DFT results

Compound, Space group, Method, Result
ScMn2Ga3, P4/mmm, DFT-r2SCAN, compression modulus 84 GPa
Pd3Te4, R-3m, r2SCAN+rVV10, magnetic moment per atom 0.00 μB per atom